Computed values

According to r2SCAN, the calcium zirconium tin nitride Ca2ZrSnN4 (space group P2/m) has a mean electron mass of 0.45 m_e.
At the r2SCAN level, CaP (calcium monophosphide) (space group P-62m) shows a mean electron mass of 0.34 m_e.
According to r²SCAN+U, the barium cobalt neptunium oxide BaCoNpO5 (space group C2/c) has a mean electron mass of 2.40 m_e.
At the r²SCAN+rVV10 level, the calcium aluminum selenide CaAl2Se4 (space group P4/nbm) shows a mean electron mass of 0.42 m_e.
According to r2SCAN, the lithium actinium phosphide Li3AcP2 (space group P-3m1) has a mean electron mass of 0.39 m_e.
According to r2SCAN, the yttrium tin fluoride Y2SnF8 (space group C2/m) has a mean electron mass of 1.20 m_e.
According to r2SCAN, CaO2 (calcium dioxide) (space group Immm) has a mean electron mass of 0.68 m_e.
According to r2SCAN, the francium tin oxide Fr2SnO3 (space group Cmcm) has a mean electron mass of 0.30 m_e.